DFT results

Compound	Case	Method	Remark	Result
polar o-ZrO2 co-doped on the cation sublattice with La (6.25%) and Nb (6.25%)	stress-free, one Zr28La2Nb2O64 SQS, homogeneous ferroelectric reversal, oxygen shifting across the cation planes via the Pbcm phase	DFT-PBEsol	the same calculation in r2SCAN+rVV10 missed its lab check; real films switch at far lower fields	Ec (intrinsic, max. path slope, forward) 14.0 MV/cm; intrinsic coercive field for backward switching, from the steepest slope of the energy path 13.6 MV/cm
Cu/Cu(111), single adatom at a B-type step	-	DFT-PBEsol	the same calculation in r2SCAN+rVV10 missed its lab check on metal adatoms	adsorption energy at the base of the step, with respect to an isolated atom (negative means binding) -3.803 eV